DFT results

thortveitite (scandium pyrosilicate) (C2/m, monoclinic), point defect Rh$_{\mathrm{Sc}}$, 1/8 substitution | DFT (PBEsol) | substitution energy E$_{sub}$ 8.57 eV